First-principles data

Calculations on YGe [Pnma, No. 62] with DFT-r2SCAN yield a mass per unit volume of 5.90 g/cm^3 and a N(EF) of 0.41 per eV per atom.
With r2SCAN+rVV10, we obtain for SiCH2Br2 [C2/m, No. 12] a volume per atom of 20 Å³/atom.
Calculations on Ni2BeSi2 [P-3m1, No. 164] with r2SCAN, from the Fermi surface yield a ⟨ωp⟩ of 5.27 eV.
Calculations on CaZn4O5 [Cm] with DFT-r2SCAN yield a formation energy from the elements of -1.9 eV atom⁻¹.
With DFT-HSE06, we obtain for RbTl2BrCl2 [P4/mmm, No. 123] a computed minimum direct band gap of 3.64 eV.
Calculations on Ca4SmO(BO3)3 [Cm, No. 8] with DFT-r2SCAN (remark: 4f levels left out) yield a computed bandgap of 5.1 eV.
With r2SCAN+rVV10, we obtain for AcF3 [P63/mmc] a frequency of the highest optical mode at q = 0 neglecting LO–TO splitting of 436 cm⁻¹, a phonon frequency ω of the strongest Raman-active mode with 120 < ω < 400 cm⁻¹ of 362 cm⁻¹, a dS/dΩ of the strongest Raman line within 120–400 cm⁻¹ of 17.7 10⁻⁹ per cm and steradian, a combined scattering efficiency of all Raman peaks from 120 to 400 cm⁻¹ (longitudinal optical phonons omitted) of 41.4 10⁻⁹ per cm and steradian and an integrated intensity of the strongest Raman peak between 120 and 400 cm⁻¹ relative to the whole spectrum of 36 %.
With r2SCAN+rVV10, we obtain for Ni4Bi13I6 [Immm, No. 71] a signed spin polarisation of the current (majority +, minority −) of 0.0 %, an rms Fermi velocity of 5.31 10⁵ m/s, a lowest plasma frequency ωp along any direction of 0.49 eV, a resistivity–mean free path product of 47.9 10⁻¹⁶ Ω m², a resistivity × electron MFP, best axis of 17.6 10⁻¹⁶ Ω m² and a ρ × λ (worst-case axis) of 606.9 10⁻¹⁶ Ω m².